Calculated properties

Crystal	System	Method	Remark	Result
reaction Ru(acac)2(CO)2* → Ru(acac)(CO)2* + acac* on Al-terminated RuAl(100) precovered with 2.5 CH3 per nm²	1.61 nm² cell, acac: acetylacetonate	rev-vdW-DF2	this method missed its lab check on clean surfaces' barriers; the clean surface was searched harder than the layer; it binds differently on the clean surface	TS energy shift, covered minus clean surface, gas-referenced 0.08 eV
MFM capacitor at 0 V (ferroelectric: Pca21 Hf₀.₅Zr₀.₅O₂ (111), both electrodes: Pt (111))	6 cation planes thick, ordered alloy, fcc Pt strained to fit the film, abrupt single-domain model, polarization counted from cubic fluorite, with W in place of all the outermost cations and 1 O added for each outermost cation at its top interface, polarized toward the top interface	TASK on r²SCAN+rVV10 geometries	not checked against measurements; an electrode reconstructed; the film became distorted at an interface	normal component of the electric field within the film (negative if directed against the polarisation) -3.6 MV/cm